DFT results

BaSi₂ in P6/mmm, (112̄0) surface by r2SCAN → surface energy 0.35 J/m2
Cu₂VO₇As in Cc by r2SCAN+U+rVV10 → volume 12.7 Å³/atom